Computed values

- trigonal Pt2 S3 Se3 Sn1 (P3m1, trigonal): HSE06+D3 density ρ 7.207 g/cc, nearest-neighbor distance averaged over all atoms 2.485 Å, cell length a 3.650 Å, c 16.82 Å, avg. NN distance at the Sn site (6 neighbors) 2.607 Å
- VMnCoNi (Pmmm): PBEsol (remark: doubtful) density ρ 8.565 g/cc, nearest-neighbor distance averaged over all atoms 2.469 Å, cell length a 3.448 Å, b 3.534 Å, c 3.556 Å, avg. NN distance at the Mn site (12 neighbors) 2.484 Å
- NbPb2 (Fddd): r2SCAN density ρ 11.54 g/cc, nearest-neighbor distance averaged over all atoms 2.957 Å, cell length a 5.865 Å, b 10.05 Å, c 19.81 Å, avg. NN distance at the Nb site (10 neighbors) 2.994 Å
- rhombohedral Mg4 Pb1 S1 Se4 (R3m, rhombohedral): r2SCAN density ρ 5.032 g/cc, nearest-neighbor distance averaged over all atoms 2.748 Å, cell length a 3.907 Å, c 48.85 Å, avg. NN distance at the Mg site (6 neighbors) 2.725 Å
- orthorhombic Ru6 W1 (Immm, orthorhombic): r2SCAN density ρ 13.31 g/cc, nearest-neighbor distance averaged over all atoms 2.567 Å, cell length a 2.695 Å, b 4.188 Å, c 17.48 Å, avg. NN distance at the Ru site (8 neighbors) 2.662 Å
- monoclinic Hf3 O8 V1 (Pm, monoclinic): PBEsol density ρ 5.165 g/cc, nearest-neighbor distance averaged over all atoms 1.905 Å, cell length a 6.317 Å, b 3.919 Å, c 9.278 Å, conventional unit cell angle β 90.85 degrees
- Ag3PO4 (Pnma): r2SCAN density ρ 6.235 g/cc, nearest-neighbor distance averaged over all atoms 1.834 Å, cell length a 12.21 Å, b 6.629 Å, c 5.507 Å, avg. NN distance at the Ag site (4 neighbors) 2.374 Å; vs observed: Ag3PO4 (P-43n): density 6.37 g/cm³
- Ca2Pd4As3Sb (P-4m2): r2SCAN density ρ 7.116 g/cc, nearest-neighbor distance averaged over all atoms 2.662 Å, cell length a 4.306 Å, c 10.73 Å, avg. NN distance at the Ca site (18 neighbors) 3.442 Å
- Ba2Au3P3 (Immm): r2SCAN density ρ 8.649 g/cc, nearest-neighbor distance averaged over all atoms 2.685 Å, cell length a 4.468 Å, b 4.503 Å, c 36.59 Å, average distance from the Au site to the atoms in its nearest-neighbour shell 2.671 Å
- tetragonal Al1 W7 (P4/mmm, tetragonal): r2SCAN density ρ 17.27 g/cc, nearest-neighbor distance averaged over all atoms 2.730 Å, cell length a 4.448 Å, c 6.386 Å, avg. NN distance at the Al site (8 neighbors) 2.753 Å
- tetragonal Cd1 Mn1 O3 (I4/mcm, tetragonal): r2SCAN (remark: not the ground state) density ρ 6.961 g/cc, nearest-neighbor distance averaged over all atoms 1.985 Å, cell length a 5.209 Å, c 7.573 Å, avg. NN distance at the Mn site (6 neighbors) 1.902 Å
- Ca2AgSbS4 (Imma), Imma order with 46% unlike pairs: r2SCAN density ρ 4.062 g/cc, nearest-neighbor distance averaged over all atoms 2.789 Å, cell length a 7.896 Å, b 8.066 Å, c 11.25 Å
- orthorhombic Ba5 Bi4 (Cmce, orthorhombic): r2SCAN density ρ 6.458 g/cc, nearest-neighbor distance averaged over all atoms 3.456 Å, cell length a 18.18 Å, b 9.260 Å, c 9.305 Å, average distance from the Bi site to the atoms in its nearest-neighbour shell 3.521 Å
- tetragonal germanium(II) telluride (GeTe) (I4/mmm, tetragonal): r²SCAN+rVV10 density ρ 6.260 g/cc, nearest-neighbor distance averaged over all atoms 2.779 Å, cell length a 4.197 Å, c 12.06 Å, avg. NN distance at the Ge site (6 neighbors) 2.959 Å; vs observed: GeTe (R3m): density 6.14 g/cm³
- VPt3 (Pmmn): r2SCAN density ρ 18.07 g/cc, nearest-neighbor distance averaged over all atoms 2.698 Å, cell length a 4.459 Å, b 5.476 Å, c 4.787 Å, minimum nearest-neighbour distance for Pt 2.689 Å
- tetragonal As4 Bi1 In8 P2 Sb1 (I-42m, tetragonal): r2SCAN density ρ 5.630 g/cc, nearest-neighbor distance averaged over all atoms 2.656 Å, cell length a 6.192 Å, c 24.79 Å, avg. NN distance at the In site (4 neighbors) 2.684 Å
- orthorhombic Pb2 S1 Se2 Zn1 (Cmc21, orthorhombic): r2SCAN density ρ 6.677 g/cc, nearest-neighbor distance averaged over all atoms 2.524 Å, cell length a 16.76 Å, b 6.338 Å, c 6.271 Å, avg. NN distance at the Pb site (4 neighbors) 2.986 Å
- cubic Ir2 Si1 (Fm-3m, cubic): r2SCAN (remark: doubtful) density ρ 15.44 g/cc; vs observed: Ir2 Si1 (Pnma): density 17.066 g/cm³ (X-ray)
- monoclinic C4H6N6Se3 (C2/c, monoclinic): r²SCAN+D3(BJ) density ρ 2.629 g/cc, nearest-neighbor distance averaged over all atoms 1.242 Å, cell length a 13.67 Å, b 8.242 Å, conventional unit cell angle β 92.39 degrees, average distance from the Se site to the atoms in its nearest-neighbour shell 1.841 Å
- Fr3NaBrCl3 (Amm2): HSE06 density ρ 4.359 g/cc, nearest-neighbor distance averaged over all atoms 3.245 Å, cell length a 4.938 Å, b 13.94 Å, c 9.721 Å, avg. NN distance at the Na site (6 neighbors) 3.206 Å
- tetragonal zinc molybdenum oxide (ZnMoO4) (I41/a, tetragonal): r2SCAN density ρ 5.563 g/cc; vs observed: ZnMoO4 (P-1): density 4.34 g/cm³
- trigonal Re2 S2 Se4 W1 (P3m1, trigonal): r²SCAN+D3(BJ) density ρ 8.784 g/cc, nearest-neighbor distance averaged over all atoms 2.482 Å, cell length a 3.217 Å, c 19.75 Å, avg. NN distance at the Re site (6 neighbors) 2.517 Å
- tetragonal Al3 Cu1 Pr1 (I4mm, tetragonal): PBEsol density ρ 5.125 g/cc, nearest-neighbor distance averaged over all atoms 2.538 Å, cell length a 4.183 Å, c 10.57 Å, avg. NN distance at the Cu site (5 neighbors) 2.417 Å
- W2NiAl3 (R-3m): r2SCAN density ρ 10.32 g/cc, nearest-neighbor distance averaged over all atoms 2.499 Å, cell length a 4.992 Å, c 11.35 Å, avg. NN distance at the Ni site (6 neighbors) 2.378 Å
- Na2SeO4 (Cmcm): PBEsol density ρ 3.205 g/cc, nearest-neighbor distance averaged over all atoms 1.851 Å, cell length a 5.930 Å, b 9.307 Å, c 7.095 Å, avg. NN distance at the Se site (4 neighbors) 1.665 Å; vs observed: Na2SeO4 (orthorhombic, Fddd): density 3.213 g/cm³
- tetragonal potassium hexabromotitanate(IV) (K2TiBr6) (I4/m, tetragonal): HSE06 density ρ 3.421 g/cc, nearest-neighbor distance averaged over all atoms 2.716 Å, cell length a 7.357 Å, c 10.86 Å, avg. NN distance at the Ti site (6 neighbors) 2.506 Å
- tetragonal C1 La1 Os2 Zn2 (P4/mmm, tetragonal): r2SCAN density ρ 11.51 g/cc, nearest-neighbor distance averaged over all atoms 2.324 Å, cell length a 4.106 Å, c 5.668 Å, avg. NN distance at the Os site (2 neighbors) 2.053 Å
- tetragonal Ag3 Pd2 Rh1 (P4/mmm, tetragonal): r2SCAN density ρ 11.12 g/cc, nearest-neighbor distance averaged over all atoms 2.769 Å, cell length a 2.769 Å, c 12.45 Å, avg. NN distance at the Ag site (12 neighbors) 2.825 Å
- monoclinic Mn8 Se5 Te3 (Cm, monoclinic): rVV10 (remark: not the ground state) density ρ 5.669 g/cc, nearest-neighbor distance averaged over all atoms 2.453 Å, cell length a 13.53 Å, b 7.837 Å, c 8.103 Å, conventional unit cell angle β 123.9 degrees
- cubic Ba1 Cs1 H3 (Pm-3m, cubic): r2SCAN density ρ 3.257 g/cc, nearest-neighbor distance averaged over all atoms 2.807 Å, cell length a 5.184 Å, avg. NN distance at the Ba site (6 neighbors) 2.592 Å
- orthorhombic Hf3 N4 Nb3 O6 (Amm2, orthorhombic): r2SCAN density ρ 7.497 g/cc, nearest-neighbor distance averaged over all atoms 2.059 Å, cell length a 10.45 Å, b 4.018 Å, c 10.20 Å, avg. NN distance at the Hf site (6 neighbors) 2.116 Å
- omega-molybdenum: r2SCAN density ρ 9.967 g/cc, nearest-neighbor distance averaged over all atoms 2.541 Å, cell length a 4.668 Å, c 2.541 Å, average distance from the Mo site to the atoms in its nearest-neighbour shell 2.859 Å; vs observed: Mo (bcc, Im-3m): density 10.2 g/cm³ (298 K)